DFT results

Task: estimate the r2SCAN+rVV10 shifted to the HSE06 gap result for C₃₆H₃₄O₄ (space group P1̄).
Answer: n at 589 nm 3.23 and optical anisotropy Δn (589 nm) 4.062

Q: What does r2SCAN shifted to the HSE06 gap give for AgAuF₃ (space group Pmmn)?
A: The n at 589 nm is 6.39.